{"formula": "the reaction H2* + F* → HF* + H* on Ir(211) precovered with 14.6 F per nm²", "case": "1.09 nm² cell", "xc": "optB88-vdW//rev-vdW-DF2", "remark": "the same calculation in rev-vdW-DF2 missed its lab check on clean surfaces' barriers; the layer has a lower arrangement that the search missed; the layer rearranges into a higher form than its reference, and a lower one may exist; the clean surface's value is doubtful; the clean surface was searched harder than the layer; it binds differently on the clean surface", "transition-state energy relative to that on the clean surface, both referenced to the gas phase [eV]": 1.44}
{"formula": "reaction Rh(C2H4)2(acac)* → Rh(CH3C(O)CHC(CH2)O)(C2H4)2* + H* on Rh(211) precovered with 7.9 NH per nm²", "case": "1.78 nm² cell, acac: acetylacetonate", "xc": "rev-vdW-DF2", "remark": "this method missed its lab check on clean surfaces' barriers; it binds differently on the clean surface", "transition-state energy relative to that on the clean surface, both referenced to the gas phase [eV]": 2.50}
{"formula": "SiH4(ads) → SiH3(ads) + H(ads) on Mo(321) at a Cl precoverage of 7.2 nm⁻²", "case": "supercell area of 1.11 nm²", "xc": "rev-vdW-DF2", "remark": "this method missed its lab check on clean surfaces' barriers; the clean surface's value is doubtful", "transition-state energy relative to that on the clean surface, both referenced to the gas phase [eV]": 1.27}
{"formula": "dissociation of adsorbed HCOOH into HCOO* and H* on Ru(0001) bearing 1.3 1,5-cyclooctadiene per nm²", "case": "1.59 nm² cell, cod: 1,5-cyclooctadiene", "xc": "r²SCAN+rVV10//rev-vdW-DF2", "remark": "the same calculation in rev-vdW-DF2 missed its lab check on clean surfaces' barriers; the clean surface's cell may differ in width", "transition-state energy relative to that on the clean surface, both referenced to the gas phase [eV]": 0.00}